Computed values

## reaction Ru(cymene)(chd)* + O* → Ru(chd)* + cyclo[C(CH(CH3)2)CHCHC(CH3)(O)CHCH]* on Ru(10-15), chd: 1,3-cyclohexadiene, cymene: p-cymene
harmonic transition-state theory on optB88-vdW//rev-vdW-DF2 results
remark: the same calculation in rev-vdW-DF2 missed its lab check on barriers; the barrier may be far too high, as the path may not begin at the reactant's lowest pose
lg(kf/s⁻¹) at 200 °C, site-normalised, unit coverages: -17.3
lg(kf/s⁻¹) at 300 °C, site-normalised, unit coverages: -12.0
lg(kf/s⁻¹) at 400 °C, site-normalised, unit coverages: -8.3
log10 of the reverse rate constant in s⁻¹ at 300 °C, per site at unit coverages: -4.4

## elementary step MoO2Br2* → MoO2Br* + Br* on NH-covered Mo(110) with 7.1 preadsorbed NH per nm², A = 1.12 nm²
harmonic transition-state theory on r2SCAN+rVV10//rev-vdW-DF2 results
remark: the same calculation in rev-vdW-DF2 missed its lab check on clean surfaces' barriers; the layer rearranges into a higher form than its reference, and a lower one may exist; the layer has a lower arrangement that the search missed; the search may have missed a lower arrangement of the layer; may be too fast, as any rise to the separated fragments isn't counted
log10(k1/s⁻¹), forward step, T = 200 °C: 6.2
log10(k1/s⁻¹), forward step, T = 300 °C: 7.3
log10(k1/s⁻¹), forward step, T = 400 °C: 8.1